{"formula": "silicon (001) surface with 1 oxygen, 1 silicon and 1 hydrogen atoms added (geometry 57356f)", "xc": "PBEsol", "E_rel (start = 0) [eV]": -0.31}